First-principles data

crystal, system, method, result
gaseous TiF4(OH2), -, PBE0-D3(BJ), "shortest Ti-F distance, centre to ligand 1.747 Å; max. Ti-F bond length (central atom to ligand) 1.768 Å; distance from the central Ti to the ligand O atom 2.295 Å; partial charge on the central Ti from IAO population analysis 1.77 e; net Bader charge on the Ti center 2.50 e"
gaseous TiF3(NMe2), name: (dimethylamido)trifluorotitanium, ωB97X-D3(BJ), length of the shortest bond between central Ti and ligand F 1.762 Å; largest Ti–F separation between centre and ligand 1.775 Å; interatomic distance d(Ti-N) 1.833 Å; smallest angle between two Ti–F bonds at the same Ti atom 107 deg; ∠(F–Ti–F)_max 113 deg; smallest F–Ti–N valence angle 107 deg